Simulation summary

| Formula | Case | Theory | Result |
|---|---|---|---|
| first intermediate in the aqueous cleavage of the Y-O bond of Y(OH)2(H2O)-OSi(OH)3 (a cluster model of a silicate of Y) by HF with H3O⁺ | 3 further explicit waters, etchant at 1 mol/L, its parts already together, a path on which the metal first binds the new group; at this point: with the bond whole and a new group other than water on the metal | ωB97M-V/SMD//B3LYP-D4 | Y–O(leaving group) Wiberg bond index 0.61; IAO-derived charge of the yttrium center 1.46 e; IAO atomic charge on the departing O atom -1.00 e; Wiberg bond order (WBO) of the new yttrium–fluorine bond 0.51 |
| fifth transition state in the aqueous cleavage of the Y-O bond of Y(OH)2(H2O)-OY(OH)2(H2O) (a cluster model of Y2O3) by H3PO4 | 3 further explicit waters, etchant at 1 mol/L, a path on which the metal first binds the new group; at this point: Y-O breaks | ωB97M-V/SMD//B3LYP-D4 | Y–O(leaving group) Wiberg bond index 0.09; IAO-derived charge of the yttrium center 1.59 e; IAO atomic charge on the departing O atom -0.86 e |
| transition state in the aqueous cleavage of the Y-O bond of Y(OH)2(H2O)-OY(OH)2(H2O) (a cluster model of Y2O3) by water | 3 further explicit waters, in pure water, hydrolysis; at this point: Y-O breaks | ωB97M-V/SMD//B3LYP-D4 | Y–O(leaving group) Wiberg bond index 0.07; IAO-derived charge of the yttrium center 1.54 e; IAO atomic charge on the departing O atom -0.88 e |
| second intermediate in the aqueous cleavage of the Y-O bond of Y(OH)2(H2O)-OSi(OH)3 (a cluster model of a silicate of Y) by F⁻ | 3 further explicit waters, etchant at 1 mol/L, a path on which the metal first binds the new group; at this point: with the bond whole and a new group other than water on the metal | ωB97M-V/SMD//B3LYP-D4 | Y–O(leaving group) Wiberg bond index 0.25; IAO-derived charge of the yttrium center 1.45 e; IAO atomic charge on the departing O atom -0.89 e; Wiberg bond order (WBO) of the new yttrium–fluorine bond 0.63 |
| second transition state (TS2) in the mechanism by which H₃PO₄ cleaves the Y–O bond of YCl₂(H₂O)-OY(OH)₂(H₂O) (a cluster representing Y₂O₃) in water | 3 further explicit waters, etchant at 1 mol/L, a path on which the metal first binds the new group; at this point: H transfer | ωB97M-V/SMD//B3LYP-D4 | Y–O(leaving group) Wiberg bond index 0.31; IAO-derived charge of the yttrium center 1.23 e; IAO atomic charge on the departing O atom -0.76 e |
| the first transition state in the aqueous cleavage of the Y-O bond of YF2(H2O)-OY(OH)2(H2O) (a cluster model of Y2O3) by HF with H3O⁺ | 3 further explicit waters, etchant at 1 mol/L, its parts already together, a path on which the metal first binds the new group; at this point: Y-F forms | ωB97M-V/SMD//B3LYP-D4 | Y–O(leaving group) Wiberg bond index 0.39; IAO-derived charge of the yttrium center 1.49 e; IAO atomic charge on the departing O atom -0.83 e; Wiberg bond order (WBO) of the forming yttrium–fluorine bond 0.11 |